Simulation summary

Compound & Symmetry & System & Functional & Remark & Fault energy per unit area [mJ/m²] \\
\hline
Au (gold) & Fm-3m & coherent twin interface on the (111) plane, 2% in-plane biaxial tension (strain) & r²SCAN & not checked against measurements & 34.4 \\